DFT results

HSE06 predicts that the Au-Ag compound AuAg2 in I4/mmm, no. 139 has a D(E) averaged from about 0.4 eV below to about 0.4 eV above EF of 0.247 states/eV per atom. HSE06+D3(BJ) gives TaW3S5Se3 in Cm a D(E) averaged from about 0.4 eV below to about 0.4 eV above EF of 0.191 states/eV per atom. PBEsol gives a Ba atom occupying a La lattice site (next to 4 Ag and 8 Si) in La2AgSi3 (lanthanum silver silicide) in Fmmm, no. 69 (site fraction 1/8) a D(E) averaged from about 0.4 eV below to about 0.4 eV above EF of 0.446 states/eV per atom. HSE12 gives La substituting for Y (14-fold site) in Y6AuAg5 in P2/m (1 in 12) a D(E) averaged from about 0.4 eV below to about 0.4 eV above EF of 0.518 states/eV per atom. r2SCAN gives the Fe-Cu-Pt-Pd compound FeCu2Pt2Pd4 in Imm2, no. 44 a D(E) averaged from about 0.4 eV below to about 0.4 eV above EF of 0.641 states/eV per atom, a spin polarization ratio near the Fermi energy of -19.96 %, a largest atomic spin magnetic moment of 3.484 μB and a ΔE_mix vs. I4/mmm FePt4Pd4 and I4/mmm FeCu4Pd4 of -26.57 meV per atom. HSE12s+SOC gives a Mo atom occupying a Ta lattice site (site 3 of 3) in VTaC2 (vanadium tantalum carbide) in P3, no. 143 (site fraction 1/9) a D(E) averaged from about 0.4 eV below to about 0.4 eV above EF of 0.348 states/eV per atom. mBEEF predicts that Au14ZnIn in P4/mmm has a D(E) averaged from about 0.4 eV below to about 0.4 eV above EF of 0.309 states/eV per atom. r2SCAN predicts that CsVS3 (cesium vanadium sulfide) in P-1, no. 2 has a D(E) averaged from about 0.4 eV below to about 0.4 eV above EF of 0.156 states/eV per atom, a spin polarization ratio near the Fermi energy of 77.14 % and a largest atomic spin magnetic moment of 0.965 μB. mBEEF predicts that a Mo atom occupying a vanadium lattice site (site 1 of 2) in HfTi5V2N4 (hafnium titanium vanadium nitride) in Pm, no. 6 (with 25% molybdenum) has a D(E) averaged from about 0.4 eV below to about 0.4 eV above EF of 0.532 states/eV per atom. BEEF-vdW predicts that Mg substituting for Ag in AgInGa5 in P4/mmm (1 in 8) has a D(E) averaged from about 0.4 eV below to about 0.4 eV above EF of 0.388 states/eV per atom. HSE06 gives a neutral Al antisite on the Zr site in Zr-Ni-Al compound Zr2NiAl8 in P4/mmm, no. 123 (supercell size: 33 atoms) a D(E) averaged from about 0.4 eV below to about 0.4 eV above EF of 0.285 states/eV per atom. HSE06 predicts that a neutral vacancy on the Ir sublattice (5-fold site) in La2TiIr3Si4 (lanthanum titanium iridium silicide) in P-4m2, no. 115 (supercell size: 30 atoms) has a D(E) averaged from about 0.4 eV below to about 0.4 eV above EF of 0.473 states/eV per atom. r2SCAN gives the Ca-Mg-Au compound CaMgAu2 in P4/mmm, no. 123 a D(E) averaged from about 0.4 eV below to about 0.4 eV above EF of 0.387 states/eV per atom. r2SCAN predicts that the Sr-Zn compound SrZn in Pnma, no. 62 has a D(E) averaged from about 0.4 eV below to about 0.4 eV above EF of 0.817 states/eV per atom. r2SCAN gives a Rh atom occupying an Ir lattice site in Cr-Ir-Ga compound CrIrGa2 in Fm-3m, no. 225 (site fraction 1/8) a D(E) averaged from about 0.4 eV below to about 0.4 eV above EF of 0.364 states/eV per atom, a spin polarization ratio near the Fermi energy of 56.20 %, a net spin magnetic moment per cell of 26.64 μB and a largest atomic spin magnetic moment of 3.383 μB. PBEsol gives La3PbC (lanthanum lead carbide) in R-3m, no. 166 a D(E) averaged from about 0.4 eV below to about 0.4 eV above EF of 0.583 states/eV per atom.